MeNH2 adsorbed on bare cubic TaN(100), distorted, molecular adsorption, coverage 0.65 nm⁻² by vdW-DF2 (remark: the same calculation in r2SCAN+rVV10 missed its lab check; the thin slab distorts; the surface is metastable, as it has a lower form) => Ead (negative values indicate attraction to the surface) -1.29 eV
organosilicate glass (SiCOH) with 25% of the bridging O atoms replaced by CH2 (Si32C16O48H32 supercell), reaction Si-C + H2O → Si-OH + H-C of one molecule with one Si-C bond, minimum over the sampled bonds of this type by r²SCAN+rVV10 (remark: barely checked against measurements; the glass is a bond-switching model; probably about 0.2 eV too low, to judge by coupled cluster on molecules) => transition state energy ETS (referenced to the free gas and pristine glass) 1.47 eV
a-InGaZnO4 (low density, 5.24 g/cc), O atom (neighbours Ga at 1.82 Å (which has 3 O), Zn at 2.01 Å (4 O), In at 2.06 Å (6 O); 2.92 Å from the defect) at an O vacancy (charge +1; the missing O was bonded to 1 Ga and 2 Zn; nearest metals Ga at 1.8 Å, Zn at 2.0 Å, Zn at 2.2 Å, Zn at 3.0 Å and Ga at 3.6 Å) by LAK on r²SCAN geometries (remark: not checked against measurements; a learned potential made the glass; this form is never the stable one in HSE06) => ¹⁷O isotropic hyperfine coupling constant -59.6 MHz, oxygen-17 principal hyperfine parameter A of smallest magnitude -41.2 MHz, principal value of A(¹⁷O) with the second-largest magnitude -42.0 MHz, ¹⁷O HFC tensor principal value of greatest magnitude -95.5 MHz
bare W(110), bis(dimethylamino)dimethylsilane adsorbed, 1.13 nm² cell by RPBE//r²SCAN+rVV10 (remark: not checked against measurements) => E_ads of the molecule (negative = bound) 0.62 eV
4H-SiC, carbon–silicon divacancy, 4H polytype, charge -1, spin 1/2, on the quasi-cubic site of C and the quasi-cubic site of Si, about Cs symmetry, nucleus: Si with 4 C at 1.82 to 1.90 Å, 1.82 Å from the atom with the most spin, mean of 2 alike by DD-PBE0 on HSE06 geometries (remark: the isotropic part lacks core polarization) => A_iso(²⁹Si) 27.4 MHz, axial spin-dipolar term b of the ²⁹Si A-tensor (A∥ = a_iso + 2b) 0.62 MHz
ZB InAs, Sr dopant on an In site by r²SCAN+rVV10 => closest strontium–arsenic distance, charge state 0 2.88 Å, Δr(Sr) from the lattice site, q = 0 1.12 Å, closest strontium–arsenic distance, charge state -1 2.90 Å, Δr(Sr) from the lattice site, q = -1 0.98 Å
wurtzite ZnO, Sc dopant on a Zn site by DFT-HSE06 (remark: a further charge may be stable; this method missed its lab check) => highest stable charge state 1 e, q_min (lowest stable charge state) 0.00 e
step in which adsorbed CH2CC(O)CCHCHC and adsorbed O react to give adsorbed CHCC(O)CCHCHC and adsorbed OH on Ir(111) by harmonic transition-state theory on RPBE//rev-vdW-DF2 (remark: close to its periodic image, so may depend on the cell's size; a much lower path may exist) => log10 of the forward rate constant in s⁻¹ at 200 °C, per site at unit coverages 0.5, log10 of the forward rate constant in s⁻¹ at 300 °C, per site at unit coverages 2.7, log10 of the forward rate constant in s⁻¹ at 400 °C, per site at unit coverages 4.3, log10 of the reverse reaction rate per site in s⁻¹ at unit coverages and 300 °C 3.3
gas-phase ionizing electron–NiPr collision yielding H + (CH3)2CN⁺ + 2e with the ion in a rearranged structure, parent molecule: isopropylnitrene by ωB97M-V//ωB97X-D3(BJ) (remark: not checked against measurements) => thermochemical threshold at 0 K 7.35 eV
a-InGaZnO (In:Ga:Zn = 3:1:1), O atom (bonded to 2 In and 1 Ga; 2.81 Å from the defect) at an O vacancy (charge +2; the missing O was bonded to 3 In; nearest metals In at 2.6 Å, In at 2.6 Å, In at 2.7 Å, In at 3.1 Å and In at 3.5 Å) by LAK on r²SCAN geometries (remark: such values missed their lab check; a learned potential made the glass) => ¹⁷O QCC (C_Q) -5.09 MHz
Cu(111): N2H4* → 2 NH2* by rev-vdW-DF2 (remark: this method missed its lab check) => activation energy (Ea) relative to the adsorbed reactant state 0.82 eV, transition-state energy referenced to the vapor-phase reactant 0.02 eV
isolated H⁰–Bi⁰ atom pair, vs. Ecm, classical scattering on the repulsive part of V(r), lowest state found by scalar-relativistic Hartree-Fock (remark: not checked against measurements) => momentum transfer cross-section σmt at a collision energy of 100 eV 1.35 Å², momentum transfer cross-section σmt at a collision energy of 300 eV 0.650 Å², momentum transfer cross-section σmt at a collision energy of 1000 eV 0.251 Å², momentum transfer cross-section σmt at a collision energy of 3000 eV 0.0907 Å²
indium zinc oxide (amorphous, 1 In per 1 Zn), Zn atom (bonded to 5 O at 1.97 to 2.37 Å), melt-quench model no. 4, without defects by r²SCAN with semicore states (remark: such values missed their lab check; a learned potential made the glass) => ⁶⁷Zn C_Q 14.2 MHz
the gas-phase ligand exchange TiCl4 + SiH2I2 → TiCl3I + SiH2ClI by transition-state theory with Eckart tunneling on PW6B95-D3(BJ)//ωB97X-D3(BJ) (remark: not checked against measurements) => log10 k_HPL at 100 °C (k in cm³/molecule/s) -27.5, log10 k_HPL at 200 °C (k in cm³/molecule/s) -24.9, log10 k_HPL at 300 °C (k in cm³/molecule/s) -23.1, log10 k_HPL at 400 °C (k in cm³/molecule/s) -21.8
reaction Pt(acac)2(g) + 1/2 Si2H6(g) → PtSi(s) + 2 CH3C(O)CHCCH2(g) + 1/2 H2(g) + 2 H2O(g), acac: acetylacetonate by r²SCAN+rVV10//rev-vdW-DF2 (remark: this method missed its lab check, putting depositions too far uphill) => reaction energy (electronic) 0.88 eV, ΔG_rxn (200 °C, each gas at 1 bar) -1.73 eV, ΔG_rxn (300 °C, each gas at 1 bar) -2.24 eV, ΔG_rxn (400 °C, each gas at 1 bar) -2.75 eV
(111)-oriented silicon passivated with one hydrogen atom on each topmost atom, ordered monolayer of the alkene C8H8 (Si-H* + R-CH=CH2 → Si-CH2CH2R*, R = phenyl), molecules packed at 5.21 per nm², 2 to a cell by BEEF-vdW on rev-vdW-DF2 geometries (remark: not checked against measurements) => per-molecule reaction energy ΔEr (from the uncoated surface and gaseous reactant, ΔEr < 0 favorable) -0.86 eV
hexagonal NbN (P-6m2), Al impurity, rich limits from the elemental reference phases or the onset of spontaneous vacancy formation, neglecting secondary compound phases by RPBE on r²SCAN geometries (remark: not checked against measurements) => equilibrium activation energy for diffusion by the interstitial mechanism, relative to its most stable site (Nb-rich limit) 7.83 eV, equilibrium activation energy for diffusion by the interstitial mechanism, relative to its most stable site (N-rich limit) 9.74 eV
non-crystalline SiO2 with 4.1 surface OH groups per square nanometer, reaction O-H* + Hf(MeCp)2Me(OMe) → O-Hf(MeCp)2(OMe)* + CH4 (Hf(MeCp)2Me(OMe) = methoxo(methyl)bis(methylcyclopentadienyl)hafnium), simulation cell cross-section 1.45 nm² by r²SCAN+rVV10 (remark: one patch of a glass that a learned potential made; the reference surface relaxed to a lower form; the slab has a lower form) => length of the Hf-O bond created by the reaction, measured in the product 2.08 Å
single Ti atom on freestanding h-BN monolayer with a 21.8° tilt grain boundary of pentagon-heptagon (5-7) pairs containing N-N bonds by HSE06+rVV10 on r²SCAN+rVV10 geometries (remark: the same calculation in r2SCAN+rVV10 missed its lab check; a lower path may be missing; the highest hop lies on one face, not in the crossing) => relative energy of the permeation transition state (reference: isolated atom) -0.16 eV, transition-state energy of through-layer migration, adatom on the pristine layer as reference 0.54 eV
an O vacancy with added F near the interface of amorphous SiO2 on amorphous InGaZnO4 (model 2), 6.4 Å into the amorphous InGaZnO4 from interface 2 by DFT-HSE06 (remark: one site in one model; shallow levels aren't counted) => stable charge state q for any EF in the a-InGaZnO4 gap 1 e
amorphous In-Ga-Zn oxide (In:Ga:Zn = 1:3:6), Ga atom (with a share of the trapped electrons; neighbours O at 1.82, 1.85 and 2.00 Å; nearest metal Ga at 2.53 Å; 1.67 Å from the defect) at an O vacancy (charge 0; the missing O was bonded to 1 In, 2 Ga and 1 Zn; nearest metals Ga at 1.6 Å, Ga at 1.7 Å, Zn at 1.8 Å, In at 2.8 Å and Ga at 3.2 Å) by r²SCAN ΔSCF (remark: not checked against measurements; a learned potential made the glass) => Ga 2p core-level shift (CLS) from the mean Ga binding energy in the pristine film -0.12 eV
V_Ge near the fully strained Si0.75Ge0.25/Si(001) heterointerface, 2.1 Å inside the Si0.75Ge0.25 layer from interface no. 1, 4-fold Si coordination by DFT-HSE06 (remark: one site in one model; this method missed its lab check) => a_iso (29Si, atom with the most spin, q = -1) -295.4 MHz
Mo(110) slab with a p(2×1) array of O adatoms in threefold-coordinated hollows (½ monolayer), surface Mo atom (bonded to O and 10 Mo, and to N of the adsorbate; 1.1 Å below the adsorbate-free surface's top heavy atom) beside the adsorbed product of the step N2H4 → NHNH2* + H* (N2H4 dissociates at a bond to H), adsorbed at an areal density of 0.89/nm² by r²SCAN ΔSCF on r²SCAN+rVV10 geometries (remark: the product may have lower forms) => Fermi-referenced Mo 3d5/2 XPS binding energy calibrated to a single measured peak 228.05 eV, EB(Mo 3d5/2) − EB(substrate Mo 3d5/2) 0.16 eV, ΔBE_initial(Mo 3d5/2) vs. substrate peak 0.30 eV, core-hole screening contribution to the Mo 3d5/2 BE shift relative to the substrate signal -0.14 eV
non-crystalline Al2O3 with 7.2 surface OH groups per square nanometer, reaction O-H* + WCl5 → O-WCl4* + HCl at a full inhibitor layer of aniline (bound by aniline + OH* → C6H6N* + H2O; 4.5 per nm²), less one molecule per cell,, simulation cell cross-section 1.11 nm² by r²SCAN+rVV10 (remark: a surface atom is drawn up, over an unknown barrier; an unconfirmed saddle; one patch of a glass that a learned potential made; the slab has a lower form) => qB(reacting O, TS) from Bader charge analysis -1.37 e, qB(reacting H, TS) from Bader charge analysis 0.47 e, qB(reacting W, TS) from Bader charge analysis 2.33 e, qB(reacting Cl, TS) from Bader charge analysis -0.56 e
MoF2* + H* → MoF* + HF* on Si-terminated tetragonal MoSi2(112) by optB88-vdW//rev-vdW-DF2 (remark: the same calculation in rev-vdW-DF2 missed its lab check; the surface itself rearranges) => reaction barrier referenced to the separately adsorbed reactants 0.76 eV
an intermediate of the gas-phase ligand exchange Mo(N(CH3)2)4 + SiH2Cl2 → Mo(N(CH3)2)3Cl + SiH2ClN(CH3)2, singlet, with both the old and the new bonds, off the path by ωB97X-D3(BJ) => Si–N distance (bond formed in the reaction) 1.97 Å, MBO of the Si–N bond that forms in the reaction 0.62
F-adsorbed diamond(100) (θ = 15.8 F/nm², clean starting surface: 2×1, symmetric dimers), reaction HF(g) → F(surface) + 1/2 H2(g), 1.01 nm^2 surface supercell by r²SCAN+rVV10 (remark: this method missed its lab check on metals; r2SCAN+rVV10's magnetism here may be an artefact) => coverage-averaged reaction energy, 0 → this coverage -1.00 eV
Al-terminated L12 Al3Sc(100) with 8.2 O atoms per nm², deposited at random and annealed, mean of 2 samples, 134 Å² surface cell by PBEsol + Boltzmann transport (remark: the same calculation in r2SCAN missed its lab check on pure metals) => 1 − p, with p the Fuchs specularity parameter (0 for specular reflection) 0.749, (ρ − ρ_bulk)·d per surface of a thick film 19.93 μΩ cm nm
Ru (Fm-3m), Te on Ru's site at the intrinsic stacking fault on (111) by r²SCAN (VASP) => Q_Bader(Te), site nearest the fault plane 0.2 e, minimum Te–Ru separation for the site nearest the fault plane 2.729 Å, distance of the Te atom from its nominal position when occupying the site nearest the fault plane 0.06 Å, QTAIM charge of Te at a site remote from the fault 0.1 e, shortest nearest-neighbour distance d(Te–Ru) at a site remote from the fault 2.764 Å, Te off-site displacement (far from the fault plane) 0.00 Å
cubic Y2O3 (Ia-3), Al dopant on an Y site, lowest-energy configuration for each charge state by DD-r²SCAN (remark: not checked against measurements) => defect relaxation volume for q = 0 -13.3 Å³, lowest (most negative or least positive) strain derivative of the formation energy among defect orientations, (001) biaxial tension, q = 0 99 meV/%, largest (most positive or least negative) strain derivative of the formation energy among defect orientations, (001) biaxial tension, q = 0 145 meV/%, lowest slope of formation energy vs. tensile strain among defect orientations, uniaxial stress along [110], charge 0 11 meV/%, highest slope of formation energy vs. tensile strain among defect orientations, uniaxial stress along [110], charge 0 69 meV/%
amorphous In-Ga-Zn oxide (In:Ga:Zn = 1:1:2), O atom (bonded to 2 In and 2 Zn; 3.44 Å from the defect) at interstitial H (charge -1; as H on metal; nearest metals Zn at 1.6 Å, Zn at 1.9 Å, Zn at 2.6 Å, Ga at 2.8 Å and Zn at 3.2 Å) by DFT-r2SCAN (remark: such values missed their lab check; a learned potential made the glass; usually not the lowest form at this charge; the sign means little, as η is near 1) => ¹⁷O QCC (C_Q) -1.25 MHz, η (EFG) 0.96
Gd-substituted polar orthorhombic Hf0.5Zr0.5O2 with Gd on 6.25% of cation sites and 1.56% of the O sites vacant to compensate it, on a (001) polar-phase template at 0% epitaxial strain, in its own energetically favored orientation, one Hf15Zr15Gd2O63 quasirandom configuration by r²SCAN+rVV10 => ECN of Gd 6.4, average bond length lav of Gd 2.294 Å, ECN of Hf 6.7, average bond length lav of Hf 2.131 Å, ECN of Zr 6.6, average bond length lav of Zr 2.142 Å